In₂PSb in I4̄2d, #122; DFT-r2SCAN; hole mass (harmonic mean over directions): 0.080 m_e
scandium indium nitride ScInN₂ in I4₁/amd, #141; DFT-r2SCAN; hole mass (harmonic mean over directions): 0.565 m_e
SrPbF6 in Fm-3m; DFT (LDA) (remark: doubtful); hole mass (harmonic mean over directions): 6.175 m_e
BAl2P2As in P3m1; WC; hole mass (harmonic mean over directions): 0.302 m_e
AlB₂PAs₂ in Imm2, #44; SCAN; hole mass (harmonic mean over directions): 0.264 m_e
CsMg4As3 in P4/mmm; DFT-r2SCAN; hole mass (harmonic mean over directions): 1.023 m_e
K₂ThSnSe₂S₂ in P2/m, #10; r2SCAN+D3(BJ)-ATM (remark: doubtful); hole mass (harmonic mean over directions): 0.528 m_e
CdZn3Hg2S5Se in Cm; r2SCAN-L; hole mass (harmonic mean over directions): 0.277 m_e
Ag₂Hg₂P₂Se₃S₅ in P1, #1; DFT-r2SCAN; hole mass (harmonic mean over directions): 0.785 m_e; highest zone-centre vibration of the computed cell: 533.6 cm⁻¹; energy of mixing from AgHgPS4 and AgHgPSe4 in the Pc structure: -0.069 meV/atom
YGa6AlN8 in P-42m; WC; hole mass (harmonic mean over directions): 2.056 m_e
cesium barium tin telluride Cs₂BaSn₂Te₄ in C2/m, #12; DFT (LDA); hole mass (harmonic mean over directions): 0.567 m_e
Al4SnO8 in C2/m; DFT-r2SCAN (remark: doubtful); hole mass (harmonic mean over directions): 3.951 m_e
sodium zinc phosphide NaZnP in P6̄m2, #187; DFT-PBEsol; hole mass (harmonic mean over directions): 0.257 m_e; shear modulus (Hill average): 22.78 GPa; Young's modulus (Hill average): 58.61 GPa; elastic constant C11: 150.7 GPa; elastic constant C12: 53.88 GPa
strontium titanium tin oxide Sr₃TiSn₂O₉ in P3̄m1, #164; AM05; hole mass (harmonic mean over directions): 1.055 m_e
magnesium cadmium zinc selenide Mg₂CdZnSe₄ in Amm2, #38; DFT (LDA); hole mass (harmonic mean over directions): 0.364 m_e
Mg₂SnSiN₄ in I4̄2m, #121; DFT (LDA); hole mass (harmonic mean over directions): 1.358 m_e
Fr₂K₂Br₃Cl in Pm, #6; DFT-HSE06 (remark: doubtful); hole mass (harmonic mean over directions): 1.924 m_e
ZrPt2S5Se in Cm; DFT-r2SCAN; hole mass (harmonic mean over directions): 0.368 m_e
Pb₄MgTeSe₄ in I4/m, #87; DFT (LDA); hole mass (harmonic mean over directions): 0.276 m_e
pseudocubic Si₃P₄ in P4̄3m, #215; DFT-r2SCAN; hole mass (harmonic mean over directions): 0.314 m_e; shear modulus (Hill average): 62.62 GPa; Young's modulus (Hill average): 148.8 GPa; elastic constant C11: 139.4 GPa; elastic constant C12: 49.52 GPa
cesium yttrium telluride CsYTe₂ in R3m, #160; DFT-r2SCAN; hole mass (harmonic mean over directions): 0.441 m_e
Zn5Hg3S8 in P3m1; DFT-PBEsol; hole mass (harmonic mean over directions): 0.314 m_e
MgCdSSe in P3m1, #156; AM05; hole mass (harmonic mean over directions): 0.451 m_e
CsSnTeS₂ in P1, #1; DFT-r2SCAN (remark: doubtful); hole mass (harmonic mean over directions): 2.424 m_e